Computed values

Q: What does the study of adsorption in BEEF-vdW (on RPBE's structures) give for Cu<sub>4</sub>Be(11-2) (P2<sub>1</sub>/m) (slab: large)?
A: The spread of the adsorption energy of Cl over BEEF-vdW's ensemble is 0.17 eV, the spread of the adsorption energy of OH over BEEF-vdW's ensemble is 0.34 eV and the spread of the adsorption energy of Cl less that of OH over BEEF-vdW's ensemble is 0.24 eV.